{"formula": "NbSi2", "sg": "P6222", "case": "off-center Cl on the Nb site", "xc": "RPBE + defect scattering theory", "remark": "not checked against measurements", "direction-averaged residual resistivity per atomic percent in the dilute limit [μΩ cm per at.%]": 69.8}
{"formula": "CoSi", "sg": "P213", "case": "point defect Ir_Si", "xc": "PBEsol + defect scattering theory", "remark": "not checked against measurements; only the initial slope, as a whole at.% may add far less; it's magnetic in only some functionals", "specific residual resistivity (dilute limit) [μΩ cm per at.%]": 648}
{"formula": "IrAl", "sg": "Pm-3m", "case": "point defect Co_Al", "xc": "PBEsol + defect scattering theory", "remark": "not checked against measurements; may not be converged with the cell's size; spin-orbit coupling would change it; the functionals differ widely", "specific residual resistivity (dilute limit) [μΩ cm per at.%]": 21.9}
{"formula": "CoSi2", "sg": "Fm-3m", "case": "off-center H on Si's site", "xc": "RPBE + defect scattering theory", "remark": "not checked against measurements", "specific residual resistivity (dilute limit) [μΩ cm per at.%]": 20.4}
{"formula": "NiAl", "sg": "Pm-3m", "case": "Cl on Ni's site", "xc": "PBEsol + defect scattering theory", "remark": "not checked against measurements", "specific residual resistivity (dilute limit) [μΩ cm per at.%]": 14.8}
{"formula": "Ni2Si", "sg": "Pnma", "case": "point defect P_Ni, Ni 4c site with nearest-neighbor Si at 2.32 Å", "xc": "LAK + defect scattering theory", "remark": "not checked against measurements", "direction-averaged residual resistivity per atomic percent in the dilute limit [μΩ cm per at.%]": 28.8}
{"formula": "Cu", "sg": "Fm-3m", "case": "V on Cu's site", "xc": "r2SCAN + defect scattering theory", "remark": "the functionals differ widely", "specific residual resistivity (dilute limit) [μΩ cm per at.%]": 9.49}
{"formula": "Ta2Si", "sg": "I4/mcm", "case": "point defect Si_i", "xc": "r2SCAN + defect scattering theory", "remark": "not checked against measurements; a host atom left its site as it relaxed; spin-orbit coupling would change it", "direction-averaged residual resistivity per atomic percent in the dilute limit [μΩ cm per at.%]": 34.6, "residual resistivity increase per at.% of defects along [100], dilute limit [μΩ cm per at.%]": 38.2, "c-axis residual resistivity per atomic percent in the dilute limit [μΩ cm per at.%]": 27.5}
{"formula": "Al3Lu", "sg": "Pm-3m", "case": "point defect V_Lu", "xc": "r2SCAN + defect scattering theory", "remark": "not checked against measurements", "specific residual resistivity (dilute limit) [μΩ cm per at.%]": 12.5}
{"formula": "Cu2Al3", "sg": "P-3m1", "case": "point defect N_i", "xc": "RPBE + defect scattering theory", "remark": "not checked against measurements", "direction-averaged residual resistivity per atomic percent in the dilute limit [μΩ cm per at.%]": 20.9}
{"formula": "CaSi", "sg": "Cmcm", "case": "point defect Ca_Si", "xc": "LAK + defect scattering theory", "remark": "not checked against measurements", "direction-averaged residual resistivity per atomic percent in the dilute limit [μΩ cm per at.%]": 106}
{"formula": "Mo5Si3", "sg": "I4/mcm", "case": "off-center C on Mo's site, the 4b Mo site", "xc": "PBEsol + defect scattering theory", "remark": "not checked against measurements", "direction-averaged residual resistivity per atomic percent in the dilute limit [μΩ cm per at.%]": 41.4}